DFT results

crystal & symmetry & functional & result \\
\hline
tetragonal Pd₅AlSn & No. 123 & r²SCAN & reflectance (450 nm) 60 %; reflectance (550 nm) 66 %; reflectance (633 nm) 68 %; reflectance (650 nm) 67 % \\
monoclinic C₇H₆CuN₅ & No. 4 & r²SCAN+rVV10 & elastic constant (C44) 11.6 GPa; elastic constant (C55) 3.9 GPa; elastic constant (C66) 1.0 GPa; elastic constant (C15) 7.9 GPa; elastic constant (C25) 3.0 GPa; elastic constant (C35) 7.4 GPa \\
orthorhombic La₂Mg₄RhIr & No. 38 & r²SCAN & mean Bader charge (La) 1.19 e; mean Bader charge (Mg) 1.06 e; mean Bader charge (Rh) -3.16 e; mean Bader charge (Ir) -3.47 e \\
monoclinic CrMn₂Ru₅ & No. 8 & r²SCAN & calculated band gap 0.00 eV \\
CaFe3Al9 & C2/m & r²SCAN & states at the Fermi level per eV per atom of its element (Ca 3d) 0.23; states at the Fermi level per eV per atom of its element (Fe 3d) 0.68; states at the Fermi level per eV per atom of its element (Al 3p) 0.18 \\
La2Pt3AgZn4 & P-4m2 & r²SCAN & calculated band gap with spin-orbit coupling 0.00 eV \\
monoclinic CeRuSn & No. 12 & r²SCAN & mean Bader charge (Ce) 1.21 e; mean Bader charge (Ru) -0.94 e; mean Bader charge (Sn) -0.27 e \\
SrRh2O4 & Pmmn & r²SCAN & formation energy -1.60 eV/atom \\